Q: What does r2SCAN+rVV10 give for a neutral Se vacancy (V<sub>Se</sub>) (site 2 of 2) in MnCr<sub>2</sub>GeSe<sub>6</sub> (R3, No. 146) (30-atom simulation cell)?
A: The density of states within about 0.4 eV of the Fermi energy is 0.342 states/eV per atom, the spin polarization ratio near the Fermi energy is 55.96 %, the net spin magnetic moment per cell is 30.1 μB and the max. atomic spin moment m<sub>s</sub> is 4.138 μB.

Task: estimate the r2SCAN result for a Si-on-Ga substitution (Si<sub>Ga</sub>) (site 2 of 3) in Sr<sub>2</sub>AgGa<sub>4</sub>Ge<sub>3</sub> (C222, No. 21) (1-in-12 replacement).
Answer: density of states within about 0.4 eV of the Fermi energy 0.302 states/eV per atom

Task: estimate the r2SCAN result for Fe<sub>4</sub>Co<sub>3</sub>NiPt<sub>4</sub> (Imm2, No. 44).
Answer: density of states within about 0.4 eV of the Fermi energy 0.474 states/eV per atom, spin polarization ratio near the Fermi energy -43.72 %, max. atomic spin moment m<sub>s</sub> 3.183 μB and mixing enthalpy with respect to P63/mmc FeCoPt and P63/mmc FeNiPt 1.523 meV per atom

Q: What does r2SCAN+rVV10 give for NbMo11Al4 (Amm2)?
A: The density of states within about 0.4 eV of the Fermi energy is 0.391 states/eV per atom.

Task: estimate the HSE06 result for neutral interstitial H (H<sub>i</sub>) in Y<sub>2</sub>RuNiGa<sub>4</sub> (Amm2, No. 38) (32-atom simulation cell).
Answer: density of states within about 0.4 eV of the Fermi energy 0.448 states/eV per atom

Q: What does r2SCAN+rVV10 give for a Zn-on-Al substitution (Zn<sub>Al</sub>) in ZrPt<sub>3</sub>Al<sub>2</sub> (P6<sub>3</sub>/mmc, No. 194) (1-in-12 replacement)?
A: The density of states within about 0.4 eV of the Fermi energy is 0.358 states/eV per atom.

Task: estimate the PBEsol result for a neutral Ba vacancy (V<sub>Ba</sub>) (site 1 of 2) in Ba<sub>4</sub>AgGe (C2/c, No. 15) (24-atom simulation cell).
Answer: density of states within about 0.4 eV of the Fermi energy 0.960 states/eV per atom

Task: estimate the HISS result for Ag substituting for Au (3-fold site) in Y3Au4Si4 (Immm) (25% Ag).
Answer: density of states within about 0.4 eV of the Fermi energy 0.279 states/eV per atom

Task: estimate the BEEF-vdW result for Au<sub>6</sub>AgIn<sub>3</sub> (P2<sub>1</sub>/m, No. 11).
Answer: density of states within about 0.4 eV of the Fermi energy 0.311 states/eV per atom

Task: estimate the HSE06 result for neutral interstitial C (C<sub>i</sub>) in ScTaFe<sub>4</sub> (F-43m, No. 216) (24-atom simulation cell).
Answer: density of states within about 0.4 eV of the Fermi energy 0.381 states/eV per atom, spin polarization ratio near the Fermi energy 13.78 %, net spin magnetic moment per cell 32.29 μB and max. atomic spin moment m<sub>s</sub> 2.951 μB

Task: estimate the r2SCAN+SOC result for a Pb-on-Al substitution (Pb<sub>Al</sub>) (next to 6 Al, 4 Cu and 4 Rh) in RhCu<sub>2</sub>Al<sub>3</sub> (P4/mmm, No. 123) (1-in-12 replacement).
Answer: density of states within about 0.4 eV of the Fermi energy 0.337 states/eV per atom

Q: What does HISS give for infinite-layer SrCuO<sub>2</sub> (P4/mmm, No. 123)?
A: The density of states within about 0.4 eV of the Fermi energy is 0.139 states/eV per atom.